First-principles data

Q: What does r2SCAN give for an O atom (neighbours In at 2.12 Å (which has 4 O), Ga at 2.12 Å (6 O), In at 2.13 Å (6 O), In at 2.42 Å (6 O); 2.21 Å from the defect) at an O vacancy (charge +2; the missing O was bonded to 3 In and 1 Ga; nearest metals In at 2.1 Å, Ga at 2.3 Å, In at 2.5 Å, In at 3.0 Å and Ga at 3.3 Å) in amorphous InGaZnO₄ (remark: not checked against measurements; a learned potential made the glass; includes a lasting rearrangement of the glass; without the cell's charged background, about 0.2 eV higher per unit of positive charge; with the core hole its sign may differ)?
A: The initial-state O 1s core-level shift (CLS) from the mean O binding energy in the defect-free film is 0.34 eV and the initial-state oxygen 1s core-electron binding energy minus that of the same atom without the defect is 0.91 eV.